DFT results

Crystal; Symmetry; Case; Method; Mean atomic volume [Å³/atom]
orthorhombic O5 Ti1 W1; #26; ε_biax = -1% in the (001) plane; PET-OMAD-S (machine-learned potential); 16.1